Calculated properties

compound, system, theory, remark, result
"amorphous SiO2 with 4.1 OH per nm², carrying the product of O-H* + Mo(C6H6)2 → O-Mo(C6H6)(C6H6·H)*", "H2 adsorbed, 1.45 nm² cell", transition-state theory on optB88-vdW//r2SCAN+rVV10, not checked against measurements; one patch of a glass that a learned potential made; the precursor's own reaction is doubtful; the slab has a lower form, log10(k_des/s⁻¹) for molecular desorption at 350 °C 13.1; log10(k_des/s⁻¹) for molecular desorption at 450 °C 13.1
a-Al₂O₃ slab with 7.2 surface OH per nm², "MoCl5 adsorbed on a full inhibitor layer of hexafluoroacetylacetone (enol) (bound by Hhfac + OH* → C5HO2F6* + H2O; 2.7 per nm²), surface cell area 1.11 nm²", transition-state theory on optB88-vdW//r2SCAN+rVV10, not checked against measurements; one patch of a glass that a learned potential made; the slab has a lower form; with estimated vibrations, log10(k_des/s⁻¹) for molecular desorption at 250 °C 11.7; log10(k_des/s⁻¹) for molecular desorption at 400 °C 12.8
pristine TiN(100), "MoO2Br2 adsorbed on a full inhibitor layer of butanethiol (bound by BuSH → C4H9S* + ½ H2; 5.6 per nm²), less one molecule per cell,, surface cell area 1.78 nm²", transition-state theory on optB88-vdW//r2SCAN+rVV10, not checked against measurements; it binds more strongly between the inhibitors; its electronic state is in doubt; rates may be too high at low temperature; the reference layer relaxed to a lower form; with estimated vibrations, log10(k_des/s⁻¹) for molecular desorption at 250 °C 12.8
clean Cu(111), "tricarbonyl(trimethylenemethane)ruthenium adsorbed on a full inhibitor layer of methanesulfonic acid (bound by MeSO3H → CH3SO3* + ½ H2; 5.4 per nm²), surface cell area 1.48 nm²", transition-state theory on optB88-vdW//r2SCAN+rVV10, not checked against measurements; the reference layer relaxed to a lower form; with estimated vibrations, log10(k_des/s⁻¹) for molecular desorption at 150 °C 11.8; log10(k_des/s⁻¹) for molecular desorption at 250 °C 12.9
clean Ru(0001), "tetrakis(dimethylamido)titanium adsorbed on a full inhibitor layer of bis(dimethylamino)dimethylsilane (bound by SiMe2(NMe2)2 → SiC6H17N2* + ½ H2; 1.9 per nm²), surface cell area 1.57 nm²", transition-state theory on optB88-vdW//r2SCAN+rVV10, not checked against measurements; with estimated vibrations, log10(k_des/s⁻¹) for molecular desorption at 150 °C 10.2; log10(k_des/s⁻¹) for molecular desorption at 250 °C 11.8; log10(k_des/s⁻¹) for molecular desorption at 350 °C 13.0
"hydroxylated monoclinic ZrO2(-111), with 4.5 bridging OH per nm²", "HfCl4 adsorbed on a full inhibitor layer of (dimethylamino)trimethylsilane (bound by SiMe3(NMe2) + H* → SiC3H9* + C2H7N; 3.0 per nm²), 1.33 nm² cell", transition-state theory on HSE06-D3(BJ)//r2SCAN+rVV10, not checked against measurements; with estimated vibrations, log10(k_des/s⁻¹) for molecular desorption at 150 °C 12.2
clean W(110), "bis(ethylcyclopentadienyl)ruthenium adsorbed on a full inhibitor layer of bis(dimethylamino)dimethylsilane (bound by SiMe2(NMe2)2 → SiC4H12N* + C2H6N*; 1.3 per nm²), surface cell area 1.48 nm²", transition-state theory on rev-vdW-DF2//r2SCAN+rVV10, not checked against measurements; with estimated vibrations, log10(k_des/s⁻¹) for molecular desorption at 150 °C 12.1
clean Mo(110), "Mo(CO)6 adsorbed on a full inhibitor layer of 1-octanethiol (bound by OctSH → C8H17S* + ½ H2; 5.9 per nm²), surface cell area 1.54 nm²", transition-state theory on optB88-vdW//r2SCAN+rVV10, not checked against measurements; with estimated vibrations, log10(k_des/s⁻¹) for molecular desorption at 150 °C 11.9; log10(k_des/s⁻¹) for molecular desorption at 250 °C 12.8
amorphous Si3N4 with 4.3 NH2 and 4.3 NH per nm², "MoO2Cl2 adsorbed on a full inhibitor layer of butyltrihydroxysilane (bound by Si(nBu)(OH)3 + NH2* → SiC4H11O3* + NH3; 3.4 per nm²), 1.16 nm² cell", transition-state theory on optB88-vdW//r2SCAN+rVV10, not checked against measurements; one patch of a glass that a learned potential made; the slab has a lower form; with estimated vibrations, log10(k_des/s⁻¹) for molecular desorption at 250 °C 12.4
"Si(100)-(2×1), with one H on each dimer atom", "SiH4 adsorbed, 1.18 nm² cell", transition-state theory on r2SCAN+rVV10, not checked against measurements, log10(k_des/s⁻¹) for molecular desorption at 150 °C 12.9
a-HfO₂ slab with 6.7 surface OH per nm², "tetrakis(dimethylamido)hafnium adsorbed on a full inhibitor layer of 2,2,6,6-tetramethyl-3,5-heptanedione (enol) (bound by Hthd + OH* → C11H19O2* + H2O; 1.7 per nm²), surface cell area 1.19 nm²", transition-state theory on HSE06-D3(BJ)//r2SCAN+rVV10, not checked against measurements; one patch of a glass that a learned potential made; with estimated vibrations, log10(k_des/s⁻¹) for molecular desorption at 150 °C 12.1
clean Pt(111), "tetrakis(dimethylamido)hafnium adsorbed on a full inhibitor layer of bis(dimethylamino)dimethylsilane (bound by SiMe2(NMe2)2 → SiC6H17N2* + ½ H2; 1.2 per nm²), surface cell area 1.67 nm²", transition-state theory on rev-vdW-DF2//r2SCAN+rVV10, not checked against measurements; with estimated vibrations, log10(k_des/s⁻¹) for molecular desorption at 150 °C 11.2
a-Ta₂O₅ slab with 4.7 surface OH per nm², "MoO2Cl2 adsorbed on a full inhibitor layer of butylphosphonic acid (bound by BuPO3H2 + OH* → PC4H10O3* + H2O; 4.7 per nm²), surface cell area 1.27 nm²", transition-state theory on HSE06-D3(BJ)//r2SCAN+rVV10, not checked against measurements; one patch of a glass that a learned potential made; the slab has a lower form; with estimated vibrations, log10(k_des/s⁻¹) for molecular desorption at 250 °C 12.2; log10(k_des/s⁻¹) for molecular desorption at 400 °C 13.1
OH-functionalized 4H-SiC(0001) with one group on each top-layer Si atom, "tricarbonyl(trimethylenemethane)ruthenium adsorbed, surface cell area 0.98 nm²", transition-state theory on ωB97M-V//r2SCAN+rVV10, not checked against measurements; on the hexagonally stacked one of this polytype's two terraces, log10(k_des/s⁻¹) for molecular desorption at 150 °C 12.0; log10(k_des/s⁻¹) for molecular desorption at 250 °C 12.9
wurtzite CoO(0001) with 5.7 bridging OH per nm² (a model of native cobalt oxide), "tetrakis(dimethylamido)hafnium adsorbed on a full inhibitor layer of butanethiol (bound by BuSH + OH* → C4H9S* + H2O; 5.7 per nm²), less one molecule per cell,, surface cell area 1.40 nm²", transition-state theory on optB88-vdW//r2SCAN+rVV10, not checked against measurements; this method nearly closes the oxide's gap; with estimated vibrations, log10(k_des/s⁻¹) for molecular desorption at 150 °C 11.3; log10(k_des/s⁻¹) for molecular desorption at 250 °C 12.8
"Ge(100)-(2×1), with one H on each dimer atom", "methylsilane adsorbed, 1.28 nm² cell", transition-state theory on ωB97M-V//r2SCAN+rVV10, not checked against measurements, log10(k_des/s⁻¹) for molecular desorption at 150 °C 12.2; log10(k_des/s⁻¹) for molecular desorption at 250 °C 12.7; log10(k_des/s⁻¹) for molecular desorption at 350 °C 13.1